{"compound": "LaAuIn", "space_group": "P-62m", "system": "r2SCAN structure", "method": "r2SCAN", "mean Fermi velocity [×10⁵ m/s]": 4.32}
{"compound": "ZrGe2 (zirconium digermanide)", "space_group": "Cmcm, No. 63", "system": "r2SCAN-optimized geometry with lattice parameters c < a < b", "method": "HSE06", "mean Fermi velocity [×10⁵ m/s]": 7.15}
{"compound": "Os4La7C9", "space_group": "C2/m, No. 12", "system": "structure optimized with r2SCAN, axes chosen so that a > c > b", "method": "PBEsol", "mean Fermi velocity [×10⁵ m/s]": 1.88}
{"compound": "Cu4Zr3Si4", "space_group": "Immm, No. 71", "system": "r²SCAN geometry, a < b < c setting", "method": "LAK", "mean Fermi velocity [×10⁵ m/s]": 4.52}